DFT results

Within PBEsol, PdCo2InSb (P3m1) is found to have an elastic constant C33 of 252.7 GPa, an elastic constant C44 of 55.97 GPa, a Poisson's ratio (Hill average) of 0.327, a longitudinal speed of sound in a polycrystal of 4.830 km/s, a transverse speed of sound in a polycrystal of 2.447 km/s and an elastic Debye temperature of 324.9 K. Within PBEsol, CuGeP2 (I-42d) is found to have an elastic constant C33 of 125.3 GPa, an elastic constant C44 of 29.94 GPa and a Poisson's ratio (Hill average) of 0.402. CuMg2AlS4 (I-42m) was studied in PBEsol, where its elastic constant C33 equals 95.72 GPa, its elastic constant C44 equals 30.27 GPa, its highest zone-centre vibration of the computed cell equals 419.7 cm⁻¹, its Poisson's ratio (Hill average) equals 0.350, its longitudinal speed of sound in a polycrystal equals 6.114 km/s and its transverse speed of sound in a polycrystal equals 2.939 km/s. In2GaP2Sb (P3m1) was studied in r2SCAN, where its elastic constant C33 equals 124.5 GPa, its elastic constant C44 equals 27.89 GPa, its Poisson's ratio (Hill average) equals 0.289, its Vickers hardness (empirical estimate) equals 4.398 GPa, its longitudinal speed of sound in a polycrystal equals 4.440 km/s and its transverse speed of sound in a polycrystal equals 2.419 km/s. TaWMoP3 (#146) was studied in PBEsol, where its elastic constant C33 equals 487.2 GPa, its elastic constant C44 equals 199.5 GPa, its Poisson's ratio (Hill average) equals 0.252, its longitudinal speed of sound in a polycrystal equals 6.339 km/s, its transverse speed of sound in a polycrystal equals 3.649 km/s and its elastic Debye temperature equals 493.6 K. SrLaCo2N2 (#115) was studied in PBEsol, where its elastic constant C33 equals 181.9 GPa, its elastic constant C44 equals 39.75 GPa, its Poisson's ratio (Hill average) equals 0.309, its longitudinal speed of sound in a polycrystal equals 5.573 km/s, its transverse speed of sound in a polycrystal equals 2.930 km/s and its elastic Debye temperature equals 387.7 K. Within PBEsol, Hf2Ti2O (#164) is found to have an elastic constant C33 of 236.1 GPa, an elastic constant C44 of 76.50 GPa, a Poisson's ratio (Hill average) of 0.318, a longitudinal speed of sound in a polycrystal of 4.752 km/s, a transverse speed of sound in a polycrystal of 2.455 km/s and an elastic Debye temperature of 324.2 K. Rb2AuBr (#166) was studied in PBEsol, where its elastic constant C33 equals 17.59 GPa, its elastic constant C44 equals 10.06 GPa, its Poisson's ratio (Hill average) equals 0.296, its longitudinal speed of sound in a polycrystal equals 2.104 km/s, its transverse speed of sound in a polycrystal equals 1.133 km/s and its elastic Debye temperature equals 109.7 K. Pd8Zn (#139) was studied in PBEsol, where its elastic constant C33 equals 241.7 GPa, its elastic constant C44 equals 90.33 GPa, its Poisson's ratio (Hill average) equals 0.360, its longitudinal speed of sound in a polycrystal equals 4.859 km/s, its transverse speed of sound in a polycrystal equals 2.272 km/s and its elastic Debye temperature equals 313.2 K. Within PBEsol, Nb2TiCN2 (#139) is found to have an elastic constant C33 of 498.1 GPa, an elastic constant C44 of 127.7 GPa, a Poisson's ratio (Hill average) of 0.261, a longitudinal speed of sound in a polycrystal of 8.428 km/s, a transverse speed of sound in a polycrystal of 4.794 km/s and an elastic Debye temperature of 727.5 K. Within optPBE-vdW, Ga2SeTe2 (R-3m) is found to have an elastic constant C33 of 32.04 GPa, an elastic constant C44 of 6.13 GPa and a Poisson's ratio (Hill average) of 0.375. Within PBEsol, ReRu2 (#194) is found to have an elastic constant C33 of 713.2 GPa, an elastic constant C44 of 208.9 GPa, a Drude plasma energy (mean over directions) of 7.194 eV, a Drude plasma energy (in the basal plane) of 7.343 eV, a Drude plasma energy (along c) of 6.885 eV and a resistivity times mean free path, ρλ (mean over directions) of 6.131 10⁻¹⁶ Ω m². Within PBEsol, SrPd2P4 (#139) is found to have an elastic constant C33 of 153.6 GPa, an elastic constant C44 of 27.80 GPa, a Poisson's ratio (Hill average) of 0.348, a longitudinal speed of sound in a polycrystal of 5.363 km/s, a transverse speed of sound in a polycrystal of 2.586 km/s and an elastic Debye temperature of 324.5 K. Within HISS, Na2HgSiSe4 (I-42m) is found to have an elastic constant C33 of 57.09 GPa, an elastic constant C44 of 1.80 GPa, a highest zone-centre vibration of the computed cell of 454.4 cm⁻¹ and a Poisson's ratio (Hill average) of 0.408. Within PBEsol, Pt8Ag (#139) is found to have an elastic constant C33 of 337.8 GPa, an elastic constant C44 of 94.40 GPa, a Poisson's ratio (Hill average) of 0.371, a longitudinal speed of sound in a polycrystal of 4.249 km/s, a transverse speed of sound in a polycrystal of 1.926 km/s and an elastic Debye temperature of 261.2 K. Within HSE06, SrZn2GaSi (#107) is found to have an elastic constant C33 of 137.3 GPa, an elastic constant C44 of 61.47 GPa, a Poisson's ratio (Hill average) of 0.169, a longitudinal speed of sound in a polycrystal of 4.997 km/s, a transverse speed of sound in a polycrystal of 3.153 km/s and an elastic Debye temperature of 381.3 K. BaMnCoP2 (#119) was studied in r2SCAN, where its elastic constant C33 equals 121.7 GPa, its elastic constant C44 equals 52.64 GPa, its Poisson's ratio (Hill average) equals 0.243, its longitudinal speed of sound in a polycrystal equals 5.490 km/s, its transverse speed of sound in a polycrystal equals 3.199 km/s and its elastic Debye temperature equals 403.6 K. Within r2SCAN+D3(BJ), MoTaS2Se2 (P-6m2) is found to have an elastic constant C33 of 54.61 GPa, an elastic constant C44 of 12.10 GPa and a Poisson's ratio (Hill average) of 0.247. SrNiBr6 (R-3m) was studied in HSE06 (remark: doubtful: it relaxed to a cell whose proportions differ from the given one's by over 8%), where its elastic constant C33 equals 48.52 GPa, its elastic constant C44 equals 3.52 GPa, its Poisson's ratio (Hill average) equals 0.276, its longitudinal speed of sound in a polycrystal equals 1.570 km/s, its transverse speed of sound in a polycrystal equals 0.873 km/s and its elastic Debye temperature equals 88.73 K. Mg6IrRh2 (#164) was studied in PBEsol, where its elastic constant C33 equals 155.3 GPa, its elastic constant C44 equals 39.18 GPa, its Poisson's ratio (Hill average) equals 0.280, its longitudinal speed of sound in a polycrystal equals 4.908 km/s, its transverse speed of sound in a polycrystal equals 2.714 km/s and its elastic Debye temperature equals 354.4 K. InSiS3 (#162) was studied in HSE06+D3(BJ), where its elastic constant C33 equals 43.83 GPa, its elastic constant C44 equals 9.53 GPa, its highest zone-centre vibration of the computed cell equals 611.1 cm⁻¹ and its Poisson's ratio (Hill average) equals 0.261. Within PBEsol, Ga5P3Sb2 (#119) is found to have an elastic constant C33 of 108.2 GPa, an elastic constant C44 of 49.61 GPa, a Poisson's ratio (Hill average) of 0.250, a Vickers hardness (empirical estimate) of 6.220 GPa, a longitudinal speed of sound in a polycrystal of 5.021 km/s and a transverse speed of sound in a polycrystal of 2.899 km/s. LuInN2 (#141) was studied in PBEsol, where its elastic constant C33 equals 319.6 GPa, its elastic constant C44 equals 124.0 GPa, its Poisson's ratio (Hill average) equals 0.248, its longitudinal speed of sound in a polycrystal equals 5.644 km/s, its transverse speed of sound in a polycrystal equals 3.268 km/s and its elastic Debye temperature equals 459.9 K. Ta5WCN5 (P3m1) was studied in PBEsol, where its elastic constant C33 equals 825.9 GPa, its elastic constant C44 equals 216.9 GPa, its Poisson's ratio (Hill average) equals 0.231, its longitudinal speed of sound in a polycrystal equals 6.637 km/s, its transverse speed of sound in a polycrystal equals 3.927 km/s and its elastic Debye temperature equals 589.1 K.